| Compound | Symmetry | Method | Remark | Energy relative to the composition-weighted average of YF3 and AlF3 in their Pm-3m forms [meV per atom] |
|---|---|---|---|---|
| YAl3F12 | Im-3m | MS2 | doubtful: it includes the strain energy of another functional's geometry | 57.96 |